Computed values

Crystal	Symmetry	Case	Theory	Adsorption energy of intact H2O (r²SCAN) [eV]
monoclinic TlSbO2	C2/c	(010) face	r²SCAN	-0.17
tetragonal Ta2WAu	P4_2/mmc	(211) face	r²SCAN	-1.25
rhombohedral Sc3Hf4N8	R-3m	(0001) face	r²SCAN	-0.43
orthorhombic ordered CoGe0.3Si0.7	Pmc2_1	(100) face	r²SCAN	-0.59
rhombohedral Ti16Ge5N12	R3m	(0001) face	r²SCAN	-0.10
rhombohedral Ta6Au7C4	R-3m	(0001) face	r²SCAN	-0.23
rhombohedral TaNbAuC	R-3m	(0001) face	r²SCAN	-0.28
η-Hf3N2	-	(01-15) face	r²SCAN	-0.87